Task: estimate the G0W0@ωB97X-D3(BJ)//ωB97X-D3(BJ) result for gaseous InMe3(NCMe) (name: (acetonitrile)trimethylindium).
Answer: binding energy of occupied level 1, counted from the highest, with levels of like energy grouped 8.4 eV

Task: estimate the G0W0@ωB97X-D3(BJ)//ωB97X-D3(BJ) result for gaseous BMe(OH2) (name: aqua(methyl)boron).
Answer: binding energy of occupied level 1, counted from the highest, with levels of like energy grouped 9.4 eV, binding energy of occupied level 2, counted from the highest, with levels of like energy grouped 11.3 eV, binding energy of occupied level 3, counted from the highest, with levels of like energy grouped 13.5 eV, binding energy of occupied level 4, counted from the highest, with levels of like energy grouped 15.7 eV, binding energy of occupied level 5, counted from the highest, with levels of like energy grouped 15.9 eV and binding energy of occupied level 6, counted from the highest, with levels of like energy grouped 17.4 eV